DFT results

PET-OMat-S (machine-learned potential) predicts that Co₂Ni₃Cu₂ [I4mm] has an elastic stiffness c44 of 111.1 GPa, a νH of 0.304, a longitudinal sound velocity vl (polycrystalline) of 5.627 km/s, a polycrystalline transverse sound velocity of 2.988 km/s and an elastic-constant Debye temperature TD of 446.1 K. rigid-ion Morse (force field) gives Mg2Ge3O8 [P63mc] an elastic stiffness c44 of 36.39 GPa and a νH of 0.323. PET-OMat-S (machine-learned potential) predicts that CaZn2GaSi [I-4m2] has an elastic stiffness c44 of 7.84 GPa, a νH of 0.374, a longitudinal sound velocity vl (polycrystalline) of 4.010 km/s, a polycrystalline transverse sound velocity of 1.798 km/s and an elastic-constant Debye temperature TD of 226.3 K. PET-OMat-S (machine-learned potential) predicts that Sc₄CSeS₂ [I4/mmm] has an elastic stiffness c44 of 49.72 GPa, a highest phonon frequency at q = 0 for the cell used in the calculation of 535.0 cm-1, a νH of 0.234, a longitudinal sound velocity vl (polycrystalline) of 6.809 km/s, a polycrystalline transverse sound velocity of 4.015 km/s and an elastic-constant Debye temperature TD of 511.0 K. SevenNet-0 (machine-learned potential) predicts that GdAgSi [P-62m] has an elastic stiffness c44 of 37.87 GPa, a νH of 0.333, a longitudinal sound velocity vl (polycrystalline) of 4.054 km/s, a polycrystalline transverse sound velocity of 2.030 km/s and an elastic-constant Debye temperature TD of 247.0 K. MEAM (force field) predicts that Co₃Cu [R-3m] has an elastic stiffness c44 of 62.88 GPa, a νH of 0.330, a longitudinal sound velocity vl (polycrystalline) of 5.760 km/s, a polycrystalline transverse sound velocity of 2.901 km/s and an elastic-constant Debye temperature TD of 431.5 K. PET-OMat-S (machine-learned potential) gives Sc₃AgIn₂ [P-3m1] an elastic stiffness c44 of 23.58 GPa, a νH of 0.338, a longitudinal sound velocity vl (polycrystalline) of 4.182 km/s, a polycrystalline transverse sound velocity of 2.070 km/s and an elastic-constant Debye temperature TD of 247.0 K. MACE-MPA-0 (machine-learned potential) gives Sc₂HfRu₃ [P4/mmm] an elastic stiffness c44 of 48.55 GPa, a νH of 0.296, a longitudinal sound velocity vl (polycrystalline) of 5.167 km/s, a polycrystalline transverse sound velocity of 2.783 km/s and an elastic-constant Debye temperature TD of 361.3 K. PET-OMAD-S (machine-learned potential) predicts that MgYGe [I4/mmm] has an elastic stiffness c44 of 42.39 GPa, a νH of 0.210, a longitudinal sound velocity vl (polycrystalline) of 5.202 km/s, a polycrystalline transverse sound velocity of 3.151 km/s and an elastic-constant Debye temperature TD of 372.0 K. MEAM (force field) gives Fe3Co2Ni3 [P3m1] an elastic stiffness c44 of 61.99 GPa and a νH of 0.332. PET-MAD-S 1.6 (machine-learned potential) predicts that Zr3Ti3Sn2Si [P-62m] has an elastic stiffness c44 of 70.08 GPa and a νH of 0.274. PET-OMat-S (machine-learned potential) gives TaNb₂Mn₃ [P4/mmm] an elastic stiffness c44 of 71.89 GPa, a νH of 0.309, a longitudinal sound velocity vl (polycrystalline) of 5.786 km/s, a polycrystalline transverse sound velocity of 3.042 km/s and an elastic-constant Debye temperature TD of 415.9 K.